{"formula": "PrZnSbO", "sg": "P4/nmm", "xc": "PBEsol+SOC", "total magnetic moment per atom [Bohr magnetons per atom]": 0.50}
{"formula": "LiCrGe2O6", "sg": "#15", "case": "(001) face, 5.1 Å film", "xc": "PBEsol", "total magnetic moment per atom [Bohr magnetons per atom]": 0.30}
{"formula": "Fe5Ga", "sg": "C2/m", "case": "(100) surface, 10.4 Å film", "xc": "r2SCAN", "total magnetic moment per atom [Bohr magnetons per atom]": 2.23}
{"formula": "KMnCl3 (potassium manganese trichloride)", "sg": "#127", "xc": "r2SCAN+rVV10", "remark": "not the ground state", "total magnetic moment per atom [Bohr magnetons per atom]": 1.00}
{"formula": "Co2Pt", "case": "(110) thin film, about 7 Å thick ({100} on the underlying cubic axes)", "xc": "LDA (VWN)", "total magnetic moment per atom [Bohr magnetons per atom]": 1.29}
{"formula": "FeRh2In", "sg": "#225", "case": "(110) face, 4.4 Å film", "xc": "HSE12s", "total magnetic moment per atom [Bohr magnetons per atom]": 1.27}
{"formula": "Co2PdNi2", "sg": "#139", "case": "(001) face, 8.8 Å film", "xc": "r2SCAN", "total magnetic moment per atom [Bohr magnetons per atom]": 1.18}
{"formula": "VCo8", "sg": "#139", "case": "(110) face, 5.2 Å film", "xc": "PBEsol", "remark": "doubtful", "total magnetic moment per atom [Bohr magnetons per atom]": 1.24}
{"formula": "GdRuSi", "sg": "#129", "case": "(100) face, 8.3 Å film", "xc": "r2SCAN", "total magnetic moment per atom [Bohr magnetons per atom]": 2.52}
{"formula": "YbFe4Ge2", "sg": "#136", "xc": "r2SCAN", "remark": "4f moments left out", "total magnetic moment per atom [Bohr magnetons per atom]": 1.23}
{"formula": "Rb4IrO4", "sg": "#87", "xc": "r2SCAN+D3(BJ)-ATM", "remark": "not the ground state", "total magnetic moment per atom [Bohr magnetons per atom]": 0.33}
{"formula": "Mn2Co3Si", "sg": "#65", "xc": "PBEsol", "total magnetic moment per atom [Bohr magnetons per atom]": 1.50}
{"formula": "HfNbMnCo", "sg": "#216", "xc": "PBEsol", "total magnetic moment per atom [Bohr magnetons per atom]": 0.26}
{"formula": "BaCuCrAs2", "sg": "#119", "case": "(100) face, 8.1 Å film", "xc": "HSE06", "total magnetic moment per atom [Bohr magnetons per atom]": 0.60}
{"formula": "Fe4IrAl5", "case": "(110) thin film, about 8 Å thick, with In for the outermost Al", "xc": "LDA", "total magnetic moment per atom [Bohr magnetons per atom]": 0.72}
{"formula": "MnRh3Pt", "sg": "#11", "case": "(010) face, 3.8 Å film", "xc": "PBEsol", "remark": "not the ground state", "total magnetic moment per atom [Bohr magnetons per atom]": 0.66}
{"formula": "Fe4Rh5Zn", "sg": "#123", "case": "(101) face, 11.6 Å film", "xc": "r2SCAN", "total magnetic moment per atom [Bohr magnetons per atom]": 1.82}
{"formula": "UAs (uranium monoarsenide)", "sg": "#221", "case": "(110) face, 9.8 Å film", "xc": "HSEsol", "total magnetic moment per atom [Bohr magnetons per atom]": 1.42}
{"formula": "VTlF2", "sg": "#166", "case": "(11-20) face, 8.2 Å film", "xc": "HSEsol", "total magnetic moment per atom [Bohr magnetons per atom]": 0.80}
{"formula": "Ta2Nb2CrN5", "sg": "#107", "xc": "r2SCAN+rVV10", "remark": "not the ground state", "total magnetic moment per atom [Bohr magnetons per atom]": 0.30}
{"formula": "GdPt2Si2", "sg": "#129", "case": "(100) face, 6.3 Å film", "xc": "PBEsol", "total magnetic moment per atom [Bohr magnetons per atom]": 1.44}
{"formula": "CrCoPt2", "sg": "#123", "xc": "PBEsol+SOC", "remark": "doubtful", "total magnetic moment per atom [Bohr magnetons per atom]": 0.29}
{"formula": "VCoAs", "sg": "#62", "xc": "MS0", "total magnetic moment per atom [Bohr magnetons per atom]": 0.33}
{"formula": "LiAg3Ru2O6", "sg": "#12", "case": "(010) face, 4.4 Å film", "xc": "r2SCAN+rVV10", "total magnetic moment per atom [Bohr magnetons per atom]": 0.17}